Calculated properties

compound & method & remark & reaction barrier referenced to the separately adsorbed reactants [eV] \\
\hline
*CH2CH(CH)O + *O → *CHCH(CH)O + *OH on Rh(100) & RPBE//rev-vdW-DF2 & - & 1.15 \\
cyclo[CCH2CH2CHCHCH2CH2CH]* + O* → cyclo[CCCH2CH2CHCHCH2CH2]* + OH* on Ir(100) & r2SCAN+rVV10//rev-vdW-DF2 & the same calculation in rev-vdW-DF2 missed its lab check & 0.42 \\